Task: estimate the DFT-PBEsol result for MgMnCo2Ag2 (space group P21/m) (-1.5% uniaxial strain along [001]).
Answer: distance from Mg to its farthest first-shell neighbor 2.768 angstrom and mean transverse normal strain 0.639 %

Task: estimate the r²SCAN+D3(BJ) result for MgSn₅O₆ (space group Pm, monoclinic) (at a pressure of 7.5 GPa).
Answer: distance from Mg to its farthest first-shell neighbor 1.988 angstrom and relative volume change -14.69 %

Q: What does DFT-r2SCAN give for Mg₃Al₂N₄ (space group C2/c, monoclinic) (+1.2% [100] uniaxial strain)?
A: The distance from Mg to its farthest first-shell neighbor is 2.710 angstrom.

Q: What does DFT-PBEsol give for Mg₃Zn₄S₃Se₄ (space group Imm2, orthorhombic) (biaxially strained by -1.5% in the (001) plane)?
A: The distance from Mg to its farthest first-shell neighbor is 2.535 angstrom and the out-of-plane strain normal to (001) is 1.900 %.